Computed values

Formula, Space group, Theory, Volume [Å³ per atom]
As2Ca3Hg3P, P-6, PBE, 24